Computed values

According to r2SCAN with the gap of HSE06, with independent particles, Sc3HfRh4SbTe3 [P-42m] has a thin-film extinction coefficient (k) at λ = 365 nm of 2.28 and a film RI at 365 nm of 3.57. At the r2SCAN, with independent particles level, SrOs3RhB4 [P2] shows a thin-film extinction coefficient (k) at λ = 365 nm of 2.37 and a film RI at 365 nm of 3.13. According to r2SCAN+U with the gap of HSE06, with independent particles, CoVO4 [I4_1md, tetragonal] has a thin-film extinction coefficient (k) at λ = 365 nm of 1.63 and a film RI at 365 nm of 3.65. According to r2SCAN, with independent particles, V2ReMn [Fm-3m, cubic] has a thin-film extinction coefficient (k) at λ = 365 nm of 3.64 and a film RI at 365 nm of 3.89.